DFT (PBE) predicts that Sr2InNbO6 in P21/c has a high-frequency relative permittivity of 4.74.
PBE0 gives Ba1 Ga2 O8 Si2 in No. 15 a high-frequency relative permittivity of 2.60.